At the LDA level, ScGe2InTe5 (No. 156) shows a calculated band gap of 0.00 eV. According to PET-OMAD-S (machine-learned potential), Ga3As2Bi (I-4m2) has a lowest optical phonon at the zone centre (negative if imaginary) of 46.93 cm⁻¹. At the SCAN level, Ag5Ge2 (No. 166) (+1% biaxial strain parallel to (10-10)) shows a calculated band gap of 0.00 eV. According to r²SCAN, Zr2Al (No. 140) (+1% biaxial strain parallel to (001)) has a strain normal to the (001) plane of -1.083 %.